Simulation summary

Within HSE06 hybrid DFT, a nearest-neighbor Al_La–H_i pair in hexagonal lanthanum sesquioxide (charge 0, spin 1/2, about C1 symmetry, nucleus: La with 7 O at 2.33 to 2.76 Å, 6.75 Å from the atom with the most spin) (remark: this charge is never the stable one; the cell is far too small for this state; the isotropic part lacks core polarization) is found to have a ¹³⁹La Fermi contact hyperfine coupling of 21.2 MHz and an anisotropic ¹³⁹La hyperfine coupling constant b (A∥ = a + 2b) of -0.37 MHz.